First-principles data

* 2H-MoS2 (P63/mmc), Fe on Mo's site: HSE06 nearest-neighbor Fe-S distance (charge state 0) 2.41 Å, Fe off-site displacement, q = 0 0.01 Å, nearest-neighbor Fe-S distance (charge state -1) 2.28 Å, Fe off-site displacement, q = -1 0.14 Å, nearest-neighbor Fe-S distance (charge state -2) 2.38 Å, Fe off-site displacement, q = -2 0.01 Å